Simulation summary

formula	system	method	remark	result
TaN(100) (cubic, clean, distorted)	Si atom (bonded to N of the surface) of reacted SiH4 (split into SiH2 (on N and Ta) and 2 × H (on Ta)), adsorbate coverage of 0.65 per nm²	r2SCAN+rVV10	the thin slab distorts; the surface is metastable, as it has a lower form; other products may be lower	bond length Si-N (to the surface) 1.86 Å; height above the adsorbate-free surface's top heavy atom 1.4 Å
gaseous bis(bis(trimethylsilyl)amido)germanium (Ge(hmds)2)	Si atom (bonded to N and 3 C; one of 4 alike), in the isolated-molecule limit	r2SCAN+rVV10	-	bond length Si-N 1.75 Å; shortest bond length Si-C 1.87 Å; longest bond length Si-C 1.88 Å